Simulation summary

- Zr3RuFe2 [P4/mmm], (101) surface, 6.0 Å film: HISS (remark: doubtful) work function 3.77 eV
- Zn4Ca5Ge(110) [P4/mmm], 10.1 Å thick film: HSE06 work function 3.14 eV
- MoMnFeGa [F-43m], (110) surface, 6.1 Å film: r2SCAN (remark: doubtful) work function 4.52 eV
- In3AgAu2Ca3(10-10) [P-62m], 20.5 Å thick film: vdW-DF3-opt2 work function 3.44 eV
- OsZrAs(10-10) [P-62m], 17.0 Å thick film: PBEsol work function 3.78 eV
- Mn2YSi2(100) [I4/mmm], 5.8 Å thick film: PBEsol work function 4.17 eV
- Sn2In4Au3(100) [I-4m2], 7.0 Å thick film: vdW-DF (remark: doubtful: the cell's symmetry or starting geometry may have kept it from a lower structure) work function 4.08 eV
- InPdBa(110) [P213], 10.1 Å thick film: PBEsol work function 2.62 eV